Task: estimate the DFT-r2SCAN result for SrMnOSe (space group P21/m).
Answer: m_e*[010] 0.27 m_0, m_e* at 11° from the (100) plane normal 0.33 m_0 and electron effective mass along a direction 11° from [001] 0.55 m_0

Q: What does r2SCAN+rVV10 give for Rb3ZrSe3 (space group C2/m)?
A: The electron m* at 2° relative to [10−1] is 0.40 m_0, the electron m* at 7° relative to [101] is 0.56 m_0 and the m_e*[010] is 0.58 m_0.

Task: estimate the r2SCAN+rVV10 result for Ba3Al3As5 (space group R-3c).
Answer: electron eff. mass (ab plane) 4.9 m_0 and electron effective mass along c 2.7 m_0

Q: What does r2SCAN+rVV10 give for RbTlAl2Cl8 (space group R-3)?
A: The electron eff. mass (ab plane) is 0.65 m_0 and the electron effective mass along c is 0.94 m_0.